First-principles data

formula; system; theory; remark; ETS relative to the gas-phase reactant [eV]
the reaction MoCl4* → MoCl3* + Cl* on Si-terminated Mo3Si(110) precovered with 7.4 Cl per nm²; 1.35 nm² cell; optB88-vdW//rev-vdW-DF2; "the same calculation in rev-vdW-DF2 missed its lab check on clean surfaces' barriers; the layer rearranges into a higher form than its reference, and a lower one may exist; any barrier to entering the layer is left out"; -0.18